Computed values

When grattarolaite (Fe$_3$O$_3$(PO$_4$)) is calculated with r2SCAN, the shear modulus of elasticity is 54 GPa and the elastic modulus is 144 GPa.